{"formula": "an O vacancy with added S near the interface of amorphous SiO2 on amorphous InGaZnO4 (model 2)", "case": "1.2 Å into the amorphous InGaZnO4 from interface 1", "xc": "HSE06 hybrid DFT", "remark": "one site in one model; this method missed its lab check", "isotropic part of the 33S hyperfine tensor at the atom with the largest spin, charge state +1 [MHz]": 79.0}